gaseous Mo(NtBu)2Me, name: bis(tert-butylimido)(methyl)molybdenum | G0W0@ωB97X-D3(BJ)//ωB97X-D3(BJ) (remark: not checked against measurements) | IE of occupied level 13, numbered from the top with degenerate levels merged: 13.0 eV | IE of occupied level 14, numbered from the top with degenerate levels merged: 13.5 eV | IE of occupied level 15, numbered from the top with degenerate levels merged: 13.8 eV | IE of occupied level 16, numbered from the top with degenerate levels merged: 15.0 eV | IE of occupied level 17, numbered from the top with degenerate levels merged: 15.2 eV | IE of occupied level 18, numbered from the top with degenerate levels merged: 15.4 eV
W replacing Si at the bcc Ta(110)/C54 TiSi₂(001) coincidence interface, one impurity atom per 1.18 nm², supercell of 6:15 surface unit cells, 10.7° in-plane rotation, 1.6% and 0.2% strain applied to tantalum, indexed with a < b < c | PBEsol (remark: not checked against measurements; an idealized interface, with no sites tried inside the Ta) | E_seg at the most stable segregation site, relative to a substitutional site in bulk TiSi₂ (negative if bound): -2.10 eV
one N atom on free-standing graphene with a divacancy rebuilt as three pentagons and three heptagons, saddle-point configuration for penetration | r2SCAN+rVV10 (remark: bonds of the sheet break open) | out-of-plane distance from the sheet's midplane: 0.00 Å | QTAIM charge of N: -1.45 e | local moment of N in the PAW sphere: 0.00 μB | minimum guest-to-sheet nitrogen–carbon distance r_min: 1.28 Å | max. atomic displacement (sheet): 0.39 Å | energy cost of deforming the sheet: 3.21 eV
the gas-phase abstraction W((CH3)3CN)2(N(CH3)2)2 + H → W(CH3C(CH2)(CH3)N)((CH3)3CN)(N(CH3)2)2 + H2 | ωB97X-D3(BJ) | Δ‡S at 298 K and 1 bar (doublet PES, referenced to separated reactants): -82.6 J/(mol K) | ZPVE term in the enthalpy barrier for the doublet channel with respect to infinitely separated reactants: -6.5 kJ mol⁻¹